[DFT (r2SCAN)] NbNa₂KO₄ (Pc): net moment = 0.00 μB/atom
[r2SCANh] Ba3InO4Cl (P-43m): net moment = 0.00 μB/atom
[DFT (PBE)] ZrTa2S6 (P-31m): net moment = 0.00 μB/atom
[DFT (r2SCAN)] LaPd5 (P6/mmm): net moment = 0.00 μB/atom